Crystal, System, Theory, Remark, ⟨dNN⟩ around Pb [Å], Shortest bond length around Pb [Å], Length of the longest bond between lead and its nearest neighbours [Å], off-site displacement of the lead atom [Å], Average distance from the original host atom to its nearest neighbors before substitution [Å]
crystalline InGaZnO4 (R3m) at a substitutional Pb doping level of 1.4×10²¹/cm³ (Zn-site fraction 11.1%), "crystal with Ga and Zn in separate layers, periodic array of neutral dopants, at the undoped r2SCAN lattice, site symmetry m", r²SCAN, not checked against measurements; the cell's shape limits the site symmetry, 2.293, 2.260, 2.316, 0.15, 1.987